At the r²SCAN level, the Ru-F pair (Ru on Cu's site and F on Cu's site) in Cu in Fm-3m (108-site supercell, 4.05 Å apart, on lattice sites 3.57 Å apart, sharing no host neighbours) shows a change in total relaxation volume on association of the two defects of 0.2 Å³, a maximum host-atom displacement of 0.07 Å, a partial charge on ruthenium from Bader analysis of -0.28 e, a shortest Ru-Cu interatomic distance of 2.55 Å, a displacement of Ru from the ideal lattice site of 0.00 Å and a partial charge on fluorine from Bader analysis of -0.75 e.